| crystal | symmetry | system | method | remark | isotropic ²⁹Si hyperfine coupling a [MHz] | axial ²⁹Si hyperfine coupling b (A∥ = a + 2b) [MHz] |
|---|---|---|---|---|---|---|
| Si | - | pair made of a substitutional selenium atom and a substitutional selenium atom, charge +1, spin 1/2, about D3d symmetry, nucleus: Si with 4 Si at 2.35 to 2.36 Å, 4.45 Å from the atom with the most spin, mean of 6 alike | r2SCAN on HSE06 geometries | probably depends on the cell's size; sensitive to the k-mesh; rough, as it's sensitive to the k-mesh; the isotropic part lacks core polarization | -9.06 | 0.06 |
| 4H-SiC | P63mc | Al on Si's site next to Cl on C's site, 4H polytype, charge -1, spin 1/2, on the hexagonal site of C and the quasi-cubic site of Si, about C1 symmetry, nucleus: Si with 4 C at 1.88 to 1.90 Å and 1 Si at 2.63 Å, 2.63 Å from the atom with the most spin | r2SCAN on HSE06 geometries | the isotropic part lacks core polarization | -11.7 | -1.19 |